formula, symmetry, system, functional, remark, result
WCrSe4, P-6m2, "Bi_Se center (next to 3 W), 1 in 16", PBE, "doubtful: the moment doesn't fit the electron count, so bands are partly filled on this k-mesh", net spin magnetic moment per cell 0.694 μB; highest spin magnetic moment among all atomic sites 0.180 μB
ScBiSb2Se6, -, "Mn_Sc center in a sheet, 1 in 4", PBEsol, -, net spin magnetic moment per cell 4 μB; highest spin magnetic moment among all atomic sites 3.516 μB
GeSn5N8, F-43m, "Sb_Sn center (4-fold site), 20% Sb", PBEsol, doubtful, net spin magnetic moment per cell 0.152 μB; highest spin magnetic moment among all atomic sites 0.022 μB
CdZn7S8, P3m1, "Ag substituting for Cd, 1 in 4", LDA, "doubtful: the moment doesn't fit the electron count, so bands are partly filled on this k-mesh", net spin magnetic moment per cell 0.556 μB; highest spin magnetic moment among all atomic sites 0.123 μB
MgZnGe4O10, Amm2, "neutral Ge vacancy (site 2 of 2), 48-atom cell", r2SCAN, -, net spin magnetic moment per cell 2 μB; highest spin magnetic moment among all atomic sites 0.881 μB
ScBiSb2Te6, -, "neutral Bi_Te center (site 5 of 6) in a sheet, 20-atom cell", LDA, doubtful, net spin magnetic moment per cell 0.000 μB; highest spin magnetic moment among all atomic sites 0.000 μB
SnPtS4, C2/m, "As_S center (next to 2 Pt and 1 Sn), 1 in 24", mBJ, -, net spin magnetic moment per cell 1 μB; highest spin magnetic moment among all atomic sites 0.284 μB
BaSrTi2O6, P4mm, "neutral Ba vacancy, 40-atom cell", PBE+U, "doubtful: the moment doesn't fit the electron count, so bands are partly filled on this k-mesh", net spin magnetic moment per cell 0.715 μB; highest spin magnetic moment among all atomic sites 0.055 μB
InAl3As4, R3m, "Sn_As center (site 4 of 4), 25% Sn", PBEsol, doubtful, net spin magnetic moment per cell 0.257 μB; highest spin magnetic moment among all atomic sites 0.061 μB
Cs2ReCl6, Fm-3m, "W_Re center, 1 in 4", vdW-DF2, -, net spin magnetic moment per cell 11 μB; highest spin magnetic moment among all atomic sites 2.231 μB
KLaTi2O6, Amm2, "N_O center (site 3 of 3), 1 in 18", PBE, -, net spin magnetic moment per cell 1 μB
L12 Fe3Pd, Pm-3m, "neutral N_i center, 32-atom cell", PBE, doubtful, net spin magnetic moment per cell 65.24 μB
Ga4SeS3, P3m1, "As_Se center, under -2.4% of biaxial strain in the (0001) plane, 1 in 4", LDA, "doubtful: the moment doesn't fit the electron count, so bands are partly filled on this k-mesh", net spin magnetic moment per cell 0.540 μB; highest spin magnetic moment among all atomic sites 0.111 μB
Ta2O5, Cmmm, "W_Ta center, 25% W", PBE, doubtful, net spin magnetic moment per cell 0.280 μB; highest spin magnetic moment among all atomic sites 0.081 μB
rock-salt NaCl, Fm-3m, "neutral Cl vacancy, 32-atom cell", PBEsol, -, net spin magnetic moment per cell 1 μB; highest spin magnetic moment among all atomic sites 0.014 μB
CdZn3O4, Amm2, "Cu_Zn center (site 2 of 2), 16.7% Cu", PBEsol+U, -, net spin magnetic moment per cell 1 μB; highest spin magnetic moment among all atomic sites 0.749 μB
cristobalite-type BPO4, -, "neutral B_P center, 30-atom cell", LDA, -, net spin magnetic moment per cell 2 μB; highest spin magnetic moment among all atomic sites 0.382 μB
Al3P2As, P1, "Se_As center (site 1 of 2), 1 in 4", r2SCANh, doubtful, net spin magnetic moment per cell 0.000 μB; highest spin magnetic moment among all atomic sites 0.000 μB
WSSe, P-6m2, "N_Se center, 1 in 8", PBEsol, doubtful, net spin magnetic moment per cell 0.111 μB; highest spin magnetic moment among all atomic sites 0.025 μB
SiO2, I4/mcm, "B_Si center, 1 in 8", mBJ, -, net spin magnetic moment per cell 1 μB; highest spin magnetic moment among all atomic sites 0.257 μB
In5Al3P7As, Cm, "Pb_In center (site 1 of 4), 20% Pb", mBJ, "doubtful: the moment doesn't fit the electron count, so bands are partly filled on this k-mesh", net spin magnetic moment per cell 0.500 μB; highest spin magnetic moment among all atomic sites 0.061 μB
Ga2Al4PAs5, Cm, "neutral V_Al center (site 4 of 4), 36-atom cell", PBEsol, doubtful, net spin magnetic moment per cell 0.248 μB; highest spin magnetic moment among all atomic sites 0.043 μB
SiC, R3m, "Bi_Si center, under +2% of biaxial strain in the (111) plane, 1 in 16", HSE06+D3(BJ), doubtful, net spin magnetic moment per cell 0.000 μB; highest spin magnetic moment among all atomic sites 0.000 μB
MnCr2O4, F-43m, "neutral Mn vacancy (site 2 of 2), 28-atom cell", PW91+U, -, net spin magnetic moment per cell 27 μB; highest spin magnetic moment among all atomic sites 4.507 μB
RuPtCoAl3, P4mm, "Ni substituting for Ru, 1 in 4", PBEsol, doubtful, net spin magnetic moment per cell 1.424 μB
Cs3La3Si2I4, Cc, "neutral V_Si center (site 1 of 2), 24-atom cell", r2SCAN, -, net spin magnetic moment per cell 2 μB; highest spin magnetic moment among all atomic sites 0.238 μB
Al4TeSeS2, P3m1, "Cl_S center (site 1 of 2), 1 in 8", r2SCAN+rVV10, doubtful, net spin magnetic moment per cell 0.125 μB; highest spin magnetic moment among all atomic sites 0.006 μB
HfTi2ZrS8, P2/m, "As_S center (next to 2 Hf and 1 Ti), 6.25% As", PBE+D3(BJ), doubtful, net spin magnetic moment per cell 0.339 μB; highest spin magnetic moment among all atomic sites 0.070 μB
AlSnN2H, P-6m2, "neutral Al-on-Sn antisite, 30-atom cell", rSCAN, doubtful, net spin magnetic moment per cell 0.382 μB; highest spin magnetic moment among all atomic sites 0.054 μB
BeBr2, P3121, "neutral Br_i center, 27-atom cell", PBE, -, net spin magnetic moment per cell 1 μB; highest spin magnetic moment among all atomic sites 0.346 μB
Zn4S2SeTe, Pm, "neutral V_Zn center (site 2 of 4), 32-atom cell", PBE, doubtful, net spin magnetic moment per cell 0.246 μB; highest spin magnetic moment among all atomic sites 0.036 μB
NbVO5, Cc, "N substituting for O (site 3 of 5), 3.33% N", PBE+U, -, net spin magnetic moment per cell 1 μB; highest spin magnetic moment among all atomic sites 0.655 μB